{"formula": "AgAsIn2S2", "sg": "I-4m2", "xc": "LDA", "ΔE_f [eV atom⁻¹]": -0.41}
{"formula": "AgIn2S2Sb", "sg": "I-4m2", "xc": "PET-MAD-S 1.6 (machine-learned potential)", "ΔE_f [eV atom⁻¹]": -0.39}
{"formula": "H2IK", "sg": "P2_1/m", "xc": "rVV10", "ΔE_f [eV atom⁻¹]": -0.86}
{"formula": "SrCaLa2Au", "sg": "P4/mmm", "xc": "SG4", "ΔE_f [eV atom⁻¹]": -0.14}
{"formula": "HfMoN2", "sg": "Pnnm", "xc": "HSE06", "remark": "doubtful: it includes the strain energy of another functional's geometry", "ΔE_f [eV atom⁻¹]": -0.90}
{"formula": "HfO8SiZr2", "sg": "I-42m", "xc": "RPA@r2SCAN", "ΔE_f [eV atom⁻¹]": -3.53}
{"formula": "Cs2K3LiF6", "sg": "C2", "xc": "r2SCAN", "ΔE_f [eV atom⁻¹]": -2.86}
{"formula": "Cu2ZnSiSe2Te2", "sg": "Fmm2", "xc": "vdW-DF3-opt2", "ΔE_f [eV atom⁻¹]": -0.22}
{"formula": "TiNb3Si8", "sg": "Cm", "xc": "vdW-DF", "remark": "doubtful: it includes the strain energy of another functional's geometry", "ΔE_f [eV atom⁻¹]": -0.24}
{"formula": "AlLaZn3", "sg": "I4mm", "xc": "GAM", "ΔE_f [eV atom⁻¹]": -0.10}
{"formula": "Al2RuGa3", "sg": "R-3m", "xc": "r2SCAN", "ΔE_f [eV atom⁻¹]": -0.04}
{"formula": "LaRhNiP2", "sg": "I-4m2", "xc": "r2SCAN-L", "ΔE_f [eV atom⁻¹]": -0.99}
{"formula": "Be3SeTe3Zn", "sg": "R3m", "xc": "r2SCAN+D3(BJ)-ATM", "ΔE_f [eV atom⁻¹]": -0.52}
{"formula": "CsH4P2Rb", "sg": "Pm", "xc": "MACE-MPA-0+D3(BJ) (machine-learned potential)", "remark": "doubtful: it relaxed to a cell whose proportions differ from the given one's by over 8%", "ΔE_f [eV atom⁻¹]": -0.36}
{"formula": "Mn5W", "sg": "C2/m", "xc": "AM05", "remark": "doubtful: it includes the strain energy of another functional's geometry", "ΔE_f [eV atom⁻¹]": 0.10}
{"formula": "Cu2GeMgTe4", "sg": "I-42m", "xc": "PET-OMat-S+D3(BJ) (machine-learned potential)", "ΔE_f [eV atom⁻¹]": -0.20}